Calculated properties

rhombohedral Ge₇Si₃C₄ (space group R3m, No. 160)
functional: DFT (r2SCAN)
density of states within about 0.4 eV of the Fermi level: 0.126 states/eV per atom

tetragonal Ti₅SiMo₂Ru₄ (space group I4/mmm, No. 139)
functional: DFT (r2SCAN)
density of states within about 0.4 eV of the Fermi level: 0.628 states/eV per atom
highest zone-centre vibration of the computed cell: 378.5 cm⁻¹
energy of mixing from Ti3MoRu2 and Si3MoRu2 in the P4/mmm structure: -41.33 meV/atom